Computed values

HSE06 run on HfO2 (Pca21), Sr on Hf's site next to Sr on Hf's site, charge 0, spin 1, about C1 symmetry, nucleus: O with 3 Hf at 2.12 to 2.22 Å and 1 O at 2.23 Å, 5.15 Å from the atom with the most spin (remark: the electron may be partly the host's own) finished: p-orbital spin population in the atom's PAW sphere = 0.389 electrons